bare GaAs(110) slab, etch step *GaF2 + HF(g) → *GaF2-F + H (on 1 As), where F is shared with Ga (HF splitting its H-F bond; once the site has reacted with 2 HF), 1.35 nm² surface cell | transition-state theory on rev-vdW-DF2//r2SCAN+rVV10 (remark: not checked against measurements; a barrierless path may exist; the molecule first splits at other atoms) | log10 of the barrier-crossing rate constant in s⁻¹, from an intermediate, at 25 °C: 4.7 | log10 of the barrier-crossing rate constant in s⁻¹, from an intermediate, at 250 °C: 7.9 | log10 of the barrier-crossing rate constant in s⁻¹, from an intermediate, at 600 °C: 9.6
gaseous BH2(NEt2), name: (diethylamino)borane | binary-encounter-Bethe (BEB) theory on G0W0 levels//ωB97X-D3(BJ) (remark: not checked against measurements) | incident electron energy at maximum ionization cross section: 74 eV
interstitial O near the interface of amorphous Al2O3 on amorphous InGaZnO4, 3.0 Å into the amorphous InGaZnO4 from interface 2, bonded to 1 In + 1 O + 1 Zn at charge 0, bonded to 1 Al + 2 In + 1 Zn at charge -2, Fermi level at the VBM of amorphous InGaZnO4, against O2 molecules | HSE06 (remark: one site in one model; includes a wider rearrangement of the stack; not converged with the cell's size; its depth differs with its charge; not checked against measurements) | ΔE$_f$, charge state -2: 4.00 eV
P42/nmc tetragonal Hf$_{0.5}$Zr$_{0.5}$O$_2$ containing 9.38% scandium and 9.38% phosphorus on the metal sites, zero pressure, one Hf$_{13}$Zr$_{13}$Sc$_3$P$_3$O$_{64}$ SQS | PBEsol (remark: not checked against measurements; the tetragonal cell is distorted, and is tetragonal only on average) | min(a$_{pc}$, b$_{pc}$, c$_{pc}$): 5.023 Å | length of the middle pseudocubic axis: 5.105 Å | longest pseudocubic lattice constant: 5.160 Å